{"compound": "RhPdPb4", "space_group": "I422", "method": "r²SCAN", "bulk resistivity at room temperature [μΩ·cm]": 45}
{"compound": "CuBe2BS4", "space_group": "Pna21", "method": "HSE", "net magnetic moment μ [Bohr magnetons per atom]": 0.0}